{"compound": "ScAl3", "space_group": "Pm-3m", "system": "tungsten on an aluminum site at a coherent twin boundary (CTB) on (111), reflection twin boundary, value at this site minus that at its bulk site", "method": "PBEsol on rescaled r2SCAN geometries (VASP)", "remark": "not checked against measurements", "site energy (0.0 Å from the fault's middle, beside 8 Al and 4 Sc) [eV]": -0.092, "site energy (2.3 Å from the fault's middle, beside 8 Al and 4 Sc) [eV]": -0.046}
{"compound": "Cu", "space_group": "Fm-3m", "system": "Co impurity on the (100) surface, non-reconstructed (9 -1 1) slab, steps ∥ [011], 11.4 Å terraces, 7.6 Å of step per Co atom, E = 0 for Co occupying a first-layer Cu lattice site at the terrace center", "method": "DFT (PBEsol)", "remark": "not checked against measurements", "site energy (in place of a step-edge Cu atom) [eV]": 0.09, "site energy (in place of a top-layer Cu atom at the step's foot) [eV]": -0.20, "site energy (attached to the step as an adatom, with the extra Cu atom at the bulk's energy) [eV]": 0.50, "site energy (as an adatom on the terrace, with the extra Cu atom at the bulk's energy) [eV]": 1.05}